Calculated properties

## V2CoNi3Sn2 (Pn-3m)
WC results
D(E) averaged from about 0.4 eV below to about 0.4 eV above EF: 1.235 states/eV per atom
spin polarization around the Fermi energy: 22.61 %
maximum local spin moment: 0.792 μ_B

## trigonal FeCoSi (P3̄m1, trigonal), Ga substitutional on Fe (site 2 of 2), ε_biaxial = -1.2%, strain plane (0001) in the ordered-cell basis, Ga doping level 25%
r2SCAN results
D(E) averaged from about 0.4 eV below to about 0.4 eV above EF: 0.370 states/eV per atom
spin polarization around the Fermi energy: 31.54 %
net spin magnetization integrated over the cell: 8.014 μ_B
maximum local spin moment: 2.962 μ_B

## trigonal Pt₃S₂Se₄ (P3̄m1, trigonal), neutral Se on the Pt site (next to 3 S and 3 Se), 36-atom supercell
r2SCAN results
remark: doubtful: the average over energy may be far from the value at the Fermi level itself, and can even change the other way
D(E) averaged from about 0.4 eV below to about 0.4 eV above EF: 0.191 states/eV per atom

## fcc Cu, neutral Cu self-interstitial, 27-atom supercell
PBEsol results
D(E) averaged from about 0.4 eV below to about 0.4 eV above EF: 0.304 states/eV per atom

## rhombohedral TiTaSi₂ (R3̄m, rhombohedral), Zr substitutional on Ta, 25% Zr doping
MS2 results
D(E) averaged from about 0.4 eV below to about 0.4 eV above EF: 0.489 states/eV per atom

## orthorhombic CuSn₃O₄ (Pmm2, orthorhombic), neutral O monovacancy (next to 2 Cu and 2 Sn), 32-atom supercell
PBE results
D(E) averaged from about 0.4 eV below to about 0.4 eV above EF: 0.175 states/eV per atom

## 2H-TaS₂, Cl substitutional on S, 25% Cl doping
optB88-vdW results
remark: doubtful
D(E) averaged from about 0.4 eV below to about 0.4 eV above EF: 0.364 states/eV per atom

## hexagonal Ti (P6/mmm, hexagonal), neutral monovacancy (14-fold site), 36-atom supercell
LDA results
D(E) averaged from about 0.4 eV below to about 0.4 eV above EF: 1.238 states/eV per atom

## rhombohedral HfTi₃N₄ (R3̄m, rhombohedral), neutral N self-interstitial, 32-atom supercell
LDA results
D(E) averaged from about 0.4 eV below to about 0.4 eV above EF: 0.366 states/eV per atom

## CsCl-type MnPd
r2SCAN results
D(E) averaged from about 0.4 eV below to about 0.4 eV above EF: 0.476 states/eV per atom
maximum local spin moment: 4.180 μ_B
experimental value: MnPd (CuAuI type, P4/mmm): ordered moment = 4.4 μB (for Mn, 298 K, neutron diffraction)

## TaWS4 (P-6m2), Nb substituting for Ta, 1 in 4
PBEsol results
D(E) averaged from about 0.4 eV below to about 0.4 eV above EF: 0.332 states/eV per atom

## trigonal SnGe₃ (P3m1, trigonal)
LDA results
remark: doubtful
D(E) averaged from about 0.4 eV below to about 0.4 eV above EF: 0.148 states/eV per atom